DFT results

Compound  Space group  System  Theory  Result
ordered Hf0.5Ti0.5SeTe  P3m1, #156  -  DFT (LDA)  formation energy per atom -1.0 eV atom⁻¹
NbTiBa2O6  Fm-3m, #225  P = 2 GPa  r2SCAN+D3(BJ)-ATM  volume 13 Å^3/atom